Computed values

crystal & system & functional & remark & result \\
\hline
amorphous Al$_{2}$O$_{3}$ with 7.2×10¹⁴ OH/cm² & reaction Ru(tmm)(CO)3 → Ru(tmm)(CO)2* + CO (Ru(tmm)(CO)3 = tricarbonyl(trimethylenemethane)ruthenium) at a full inhibitor layer of acetylacetone (enol) (bound by Hacac + OH* → C5H7O2* + H2O; 3.6 per nm²), 10 Pa gas pressure, 1.11 nm² cell & transition-state theory on rev-vdW-DF2//r2SCAN+rVV10 & not checked against measurements; a higher saddle may lie on the way; a surface atom is drawn up, over an unknown barrier; an unconfirmed saddle; one patch of a glass that a learned potential made; the slab has a lower form; with estimated vibrations & log10 of the rate constant of the reaction from the adsorbed state in s⁻¹ (250 °C) -13.1 \\
amorphous Si3N4 with 4.3 NH2 and 4.3 NH per nm² & reaction N-H* + Hf(NMe2)4 → N-Hf(NMe2)3* + HNMe2 (Hf(NMe2)4 = tetrakis(dimethylamido)hafnium) at a full inhibitor layer of butyltrihydroxysilane (bound by Si(nBu)(OH)3 + NH2* → SiC4H11O3* + NH3; 3.4 per nm²), 1.16 nm² cell, gas at 10 Pa & transition-state theory on optB88-vdW//r2SCAN+rVV10 & not checked against measurements; from a constrained structure, not a true saddle; its edge-sharing tetrahedra may be unusually reactive; one patch of a glass that a learned potential made; the slab has a lower form; with estimated vibrations & log10 of the rate constant of the reaction from the adsorbed state in s⁻¹ (250 °C) -59.6 \\
bare W(110) slab & reaction [C4H7O]* + Mo(PhEt)2 → [C4H7O]Mo(PhEt)* + PhEt (Mo(PhEt)2 = bis(ethylbenzene)molybdenum) at a full inhibitor layer of butanal (bound by butanal → C4H7O* + ½ H2; 4.0 per nm²), 10 Pa gas pressure, 1.48 nm² cell & transition-state theory on rev-vdW-DF2//r2SCAN+rVV10 & not checked against measurements; a structure isn't fully relaxed; from a constrained structure, not a true saddle; with estimated vibrations & log10 of the rate constant of the reaction from the adsorbed state in s⁻¹ (250 °C) -6.2 \\
amorphous HfO$_{2}$ with 6.7×10¹⁴ OH/cm² & reaction [C11H19O2]* + HfCp(NMe2)3 → NMe2* + [C11H19O2]Hf(C5H5)(NMe2)2* (HfCp(NMe2)3 = (cyclopentadienyl)tris(dimethylamido)hafnium) at a full inhibitor layer of 2,2,6,6-tetramethyl-3,5-heptanedione (enol) (bound by Hthd + OH* → C11H19O2* + H2O; 1.7 per nm²), 10 Pa gas pressure, 1.19 nm² cell & transition-state theory on rev-vdW-DF2//r2SCAN+rVV10 & not checked against measurements; from a constrained structure, not a true saddle; one patch of a glass that a learned potential made; with estimated vibrations & log10 of the rate constant of the reaction from the adsorbed state in s⁻¹ (250 °C) -37.7 \\
amorphous SiO2 with 4.1 OH per nm² & reaction O-[C5H13O2Si]* + Hf(MeCp)2Me(OMe) → O-Hf(MeCp)2(OMe)* + [C5H13O2Si]Me (Hf(MeCp)2Me(OMe) = methoxo(methyl)bis(methylcyclopentadienyl)hafnium) at a full inhibitor layer of trimethoxy(propyl)silane (bound by Si(nPr)(OMe)3 + H* → SiC5H13O2* + CH4O; 2.8 per nm²), less one molecule per cell,, 1.45 nm² cell, gas at 10 Pa & transition-state theory on ωB97M-V//r2SCAN+rVV10 & not checked against measurements; a spectator ligand has slipped on or left its metal; an unconfirmed saddle; one patch of a glass that a learned potential made; the slab has a lower form; with estimated vibrations & log10 of the rate constant of the reaction from the adsorbed state in s⁻¹ (250 °C) -11.4 \\
wurtzite CoO(0001) with 5.7 bridging OH per nm² (a model of cobalt's native oxide) & reaction HfCl4 → HfCl3* + Cl* at a full inhibitor layer of acetic acid (bound by AcOH + OH* → C2H3O2* + H2O; 5.7 per nm²), 1.40 nm² cell, gas at 10 Pa & transition-state theory on optB88-vdW//r2SCAN+rVV10 & not checked against measurements; an unconfirmed saddle; this method nearly closes the oxide's gap; with estimated vibrations & log10 of the rate constant of the reaction from the adsorbed state in s⁻¹ (250 °C) -0.9 \\
bare Mo(110) slab & reaction MoCl5 → MoCl4* + Cl* at a full inhibitor layer of HCOOH (bound by HCOOH → CHO2* + ½ H2; 7.2 per nm²), 10 Pa gas pressure, 1.54 nm² cell & transition-state theory on rev-vdW-DF2//r2SCAN+rVV10 & not checked against measurements; each molecule is taken to wait as the bound ion; the adsorbed precursor is ionized, so this holds only at about one per cell; the inhibitors move aside, over an unknown barrier; with estimated vibrations & log10 of the rate constant of the reaction from the adsorbed state in s⁻¹ (400 °C) -5.0 \\
clean (100) surface of TiN & reaction MoCl5 → MoCl4* + Cl* at a full inhibitor layer of ethanol (bound by EtOH → C2H5O* + ½ H2; 6.7 per nm²), less one molecule per cell,, 10 Pa gas pressure, 1.78 nm² cell & transition-state theory on rev-vdW-DF2//r2SCAN+rVV10 & not checked against measurements; from a constrained structure, not a true saddle; with estimated vibrations & log10 of the rate constant of the reaction from the adsorbed state in s⁻¹ (400 °C) 8.5 \\